First-principles data

formula; symmetry; theory; mean electron mass [electron masses]
ordered Sc₀.₂₅Ga₀.₂₅Al₀.₅N; Cm; TASK; 0.32
BaBi₂S₆; P-31m; r²SCAN; 0.65